When SnGaNb6 (Pm-3) is calculated with SCAN, the electronic DOS in a window of about ±0.2 eV centered on the Fermi energy is 1.479 states/eV per atom.

When NbRb3Se3Te (Cm) (ordering with Cm symmetry, 53% of pairs unlike) is calculated with PBEsol+DMFT, the max. long-lived d moment (PM state) is 0.000 μB and the maximum instantaneous local moment of a d shell is 1.672 μB.

We ran LDA+U on Eu2MnH6 (P-3m1) and found that its electronic DOS in a window of about ±0.2 eV centered on the Fermi energy is 0.595 states/eV per atom, its degree of spin polarisation around E_F is -77.83 % and its highest spin moment of any atom is 6.718 μB.

When TiAl3-type Pd3In (I4/mmm) is calculated with SOGGA, the bulk modulus B is 181 GPa.

We ran HSE12 on GeSi4C5 (P3m1) and found that its calculated band gap is 2.82 eV.

We ran MACE-MPA-0 (machine-learned potential) on Ga2NiCoCa (P42/mmc) and found that its c44 is 29.58 GPa, its isotropic Poisson ratio (VRH) is 0.315, its speed of sound (longitudinal, polycrystalline) is 4.341 km/s, its transverse sound velocity v_t of the polycrystalline aggregate is 2.257 km/s and its Debye temperature derived from elastic moduli is 291.7 K.

When C6H10Cl4N4Ni (P-1) is calculated with HSE06+D3, the b is 7.109 Å, the length of lattice vector c is 7.105 Å, the crystallographic density D_x is 1.816 g/cm^3 and the nearest-neighbor distance averaged over all atoms is 1.269 Å.

We ran vdW-DF3-opt1 on Kr (krypton) (P63/mmc) and found that its bulk modulus B is 5 GPa. In the lab, Kr (solid, Fm-3m) shows a bulk modulus of 3.44 GPa.

When CrHf2Si2 (C2/m) (FM spin arrangement) is calculated with DFT-LDA, the net magnetization is 0.17 μB/atom.

When Ni14CoPt (Amm2) is calculated with GGA-PBEsol, the atomic volume is 10.7 Å³/atom.

When Ba2PtO2F2 (I4/mmm) is calculated with SevenNet-l3i5 (machine-learned potential), the formation energy is -2.47 eV per atom.

When Al3InAs3P (Amm2) ([100]–[001] shear strain: +1.5%) is calculated with PBE0, the lowest photon energy hν with α ≥ 10 μm⁻¹ is 3.730 eV, the optical reflectance for 589 nm light is 24.03 %, the refractive index at 589 nm is 2.923, the absorption index k at 589 nm is 0.000, the refractive index at 193 nm is 2.135 and the absorption index k at 193 nm is 3.000.